Fe3 Ni1 in I4/mmm, no. 139, nickel-site cobalt (CoNi), 1 out of 9 by GGA-PBEsol (remark: doubtful: two programs disagree under PBEsol) => N(E) within ~0.4 eV of EF 1.354 states/eV per atom, DOS spin polarization near EF -7.94 %
Hf1 N2 Sc1 in R-3m, no. 166, (11-20)-oriented surface, 4.8-Å-thick slab by r²SCAN+SOC => N(E) within ~0.2 eV of EF 0.532 states/eV per atom
Se1 Te3 Zr2 in P-3m1, no. 164, two-dimensional structure, thickness 1 layer by rVV10 => N(E) within ~0.2 eV of EF 0.199 states/eV per atom
ZnCo3Te4O12 in P-1 by GGA-PBEsol (remark: not the ground state) => bulk modulus 114 GPa